Simulation summary

We ran MS0 on GaB<sub>2</sub>P<sub>2</sub>Sb in P3m1 and found that its mean electron effective mass is 0.33 m_e.

When SrYAgSe<sub>3</sub> in Cmcm is calculated with r²SCAN-L, the mean electron effective mass is 0.75 m_e.